Computed values

Compound  System  Theory  Remark  Isotropic ¹⁷O hyperfine coupling a [MHz]  Axial ¹⁷O hyperfine coupling b (A∥ = a + 2b) [MHz]  Quadrupole coupling eQVzz/h of ¹⁷O [MHz]  Net spin on the atom (in its Voronoi cell) [electrons]
baddeleyite-type hafnium oxide  Li(i)-In(Hf), charge -1, spin 1/2, about C1 symmetry, nucleus: O with 4 Hf at 2.12 to 2.28 Å, 2.14 Å from the atom with the most spin  DD-PBE0 on HSE06 geometries  this charge is never the stable one  -0.72  -6.83  -0.51  0.085